DFT results

[r2SCAN+U] Rb2VO3 (space group Cmce), (010) face, on: anion: E_ads(H) on an anion = 0.71 eV
[r2SCAN+U] Sr4MnTi3O12 (space group Im-3m), (100) face, on: anion: E_ads(H) on an anion = -1.99 eV
[r2SCAN+U] TlCrO3 (space group Pnma), (121) face: E_ads(H) on an anion = -1.23 eV
[r²SCAN] double perovskite lanthanum magnesium titanate, (010) face: E_ads(H) on an anion = 0.42 eV
[r2SCAN+U] alpha-MnMoO4 (space group C2/m), (110) surface, on: anion: E_ads(H) on an anion = 0.21 eV
[r2SCAN+U] SmVO3 (space group Pnma), (100) face: E_ads(H) on an anion = 0.02 eV
[r2SCAN+U+rVV10] Mg4VO5 (space group C2/m), (31-2) face, on: anion: E_ads(H) on an anion = 1.73 eV
[r2SCAN+U] NiTiTeO6 (space group P-31c), (0001) surface: E_ads(H) on an anion = 0.02 eV
[r²SCAN] geikielite (magnesium titanate) (space group R-3), (10-14) face: E_ads(H) on an anion = 0.58 eV
[r2SCAN+U] Li4Cr3Ti3Nb2O16 (space group Cm), (010) face: E_ads(H) on an anion = 0.37 eV
[r2SCAN+U] Ca2CrTaO6 (space group P21/c), (001) surface: E_ads(H) on an anion = -0.18 eV
[r2SCAN+U] ScVO3 (space group Ibca), (111) surface, on: anion: E_ads(H) on an anion = -0.14 eV
[r2SCAN+U] zinc molybdate (space group P2/c), (010) face: E_ads(H) on an anion = -0.58 eV
[r2SCAN+U with 1.5 eV on Mo] CaLaCrMoO6 (space group Pc), (010) face, on: anion, u: Mo 1.5: E_ads(H) on an anion = -0.64 eV